First-principles data

formula	symmetry	system	functional	remark	result
HZO (HfZrO$_{4}$)	Pc, #7	N–Si defect pair (NO–SiHf), C1-symmetry defect of charge -1 at a 4-fold coordinated oxygen site, polar orthorhombic structure with alternating (001) layers of hafnium and zirconium	RPBE at r2SCAN's lattice	-	average Si–O bond length over 2 bonds to the defect Si 1.651 angstrom; d(N–Si) at the defect 1.682 angstrom
zircon-type hafnium orthosilicate	-	Si–Si defect pair (SiHf–SiHf), charge state +2, C1 symmetry	PBEsol at r2SCAN's lattice	further local modes may be missing	Si–O separation averaged over 2 neighbouring O atoms around the defect's other Si atom 1.609 angstrom; ⟨d(Si–O)⟩ over 3 O neighbors of one of the defect's two Si atoms 1.627 angstrom
hexagonal lanthana	-	N–Si defect pair (NO–SiLa), charge -2, 6-fold O site, C1 site symmetry slightly distorted from Cs	PBEsol at r2SCAN's lattice	-	average Si–O bond length over 2 bonds to the defect Si 1.782 angstrom; d(N–Si) at the defect 1.812 angstrom